First-principles data

BaSrAu2O8 (P1) | DFT-PBEsol | electron effective mass m* 1.07 m0
LaInS$_2$ (R-3m), at 1 GPa | DFT-PBEsol | calculated E$_g$^dir 1.592 eV
YSc2Hf3C5N (P1) | DFT (r2SCAN) | ΔH$_f$ -1.0 eV/atom
Sc3InAl2N6 (Amm2) | DFT (LDA) (remark: doubtful: it includes the strain energy of another functional's geometry) | ΔH$_f$ -1.5 eV/atom
GeSeO (P3$_1$) | DFT-PBEsol | c$_{13}$ 22.98 GPa | c$_{33}$ 73.11 GPa | c$_{44}$ 26.12 GPa | isotropic Poisson ratio (VRH) 0.257 | isotropic aggregate V$_P$ 3.640 km/s | shear sound speed (polycrystalline) 2.081 km/s
Sr$_2$BiSbO$_4$BrCl (Pm) | HSE12s | calculated E$_g$^dir 4.798 eV
Ca3Ga4Si2 (C2/m), +2% uniaxial strain along [100] | PET-MAD-S 1.6 (machine-learned potential) | volume 22 A^3/atom
TaPt4Se10 (C2/m) | r2SCAN+rVV10 | DOS near E$_F$ (about ±0.4 eV) 0.343 states/eV per atom
Sc$_2$Se$_2$Te (Immm), -1% biaxial strain in the (001) plane | PET-OMat-S (machine-learned potential) | volume 27 A^3/atom
Nb$_8$Ru (I4/mmm), +0.5% uniaxial strain along [100] | DFT-PBEsol | volume 17 A^3/atom
PtMo$_2$Se$_4$Te$_2$ (P3m1) | rev-vdW-DF2 | volume 23 A^3/atom
TaRe$_2$Ga (P4/mmm) | WC | DOS near E$_F$ (about ±0.2 eV) 0.789 states/eV per atom | average v$_F$ 4.530 10⁵ m/s